H2O* dissociating to OH* + H* on Ru(0001) at 1.9 chd/nm² (1.59 nm² cell, chd: 1,3-cyclohexadiene) was studied in rev-vdW-DF2 (remark: this method missed its lab check on clean surfaces' barriers; the clean surface's cell may differ in width), where its energy of the transition state less that on the clean surface, both relative to the gas equals -0.11 eV.

Within RPBE//rev-vdW-DF2, the reaction Rh(acac)(cod)* → Rh(cyclo[CCH2CH2CHCHCH2CH2CH])(acac)* + H* on Rh(211) precovered with 5.6 Al per nm² (1.78 nm² cell, acac: acetylacetonate, cod: 1,5-cyclooctadiene) (remark: the clean surface was searched harder than the layer) is found to have an energy of the transition state less that on the clean surface, both relative to the gas of 0.00 eV.

Within optB88-vdW//rev-vdW-DF2, bond scission in CH3OH* to give CH3* and OH* on Ir(111) with a pre-existing CH2CHCH2 adlayer of density 2.9 nm⁻² (1.03 nm² cell) (remark: the same calculation in rev-vdW-DF2 missed its lab check on clean surfaces' barriers; the program warned about an electronic state; a lower path, on which other bonds change too, may exist; it binds differently on the clean surface) is found to have an energy of the transition state less that on the clean surface, both relative to the gas of 0.02 eV.